Simulation summary

Calculations on AuPb in P2<sub>1</sub>/m, #11 with DFT (PBEsol) yield a density ρ of 14.31 g/cm3, a mean nearest-neighbor separation of 2.923 Å, a unit-cell parameter a of 3.950 Å, a b of 4.280 Å, a unit cell dimension c of 5.871 Å and a β (conventional cell) of 109.1 °.

Calculations on In2Ge in Fm-3m with DFT (r2SCAN) yield a density ρ of 6.303 g/cm3, a mean nearest-neighbor separation of 2.957 Å, a unit-cell parameter a of 6.829 Å and a Ge-site bond length averaged over the 8 nearest neighbours of 2.957 Å.

With r²SCAN+rVV10, we obtain for ordered SnS<sub>0.5</sub>Te<sub>0.5</sub> in R-3m, #166 a density ρ of 5.942 g/cm3, a mean nearest-neighbor separation of 2.977 Å, a unit-cell parameter a of 4.297 Å, a unit cell dimension c of 20.82 Å and a minimum nearest-neighbour distance for Sn of 2.924 Å.

Calculations on Au<sub>5</sub>AsS<sub>4</sub> in P-1, #2 with DFT (PBEsol) yield a density ρ of 10.20 g/cm3, a mean nearest-neighbor separation of 2.338 Å, a unit-cell parameter a of 3.666 Å, a b of 7.365 Å, a unit cell dimension c of 7.637 Å and an As-site bond length averaged over the 6 nearest neighbours of 2.570 Å.